Calculated properties

Calculations on vanadium dioxide (Imma) with r²SCAN+U yield a largest atomic moment of 0.82 μB, a magnetisation of 0.16 T, a size of the spin polarisation at Fermi level of 100 % and a lead of parallel spins over the best other order of 43 meV per magnetic atom.